Within r2SCAN + SOC, electrons in Zn2Pt3O8 [C2/m] is found to have a 300 K Seebeck coefficient when doped to 1e+18 carriers per cubic centimeter of -636 uV/K, a 300 K Seebeck coefficient when doped to 1e+19 carriers per cubic centimeter of -439 uV/K, a 300 K Seebeck coefficient when doped to 1e+20 carriers per cubic centimeter of -251 uV/K and a 300 K Seebeck coefficient when doped to 1e+21 carriers per cubic centimeter of -94 uV/K.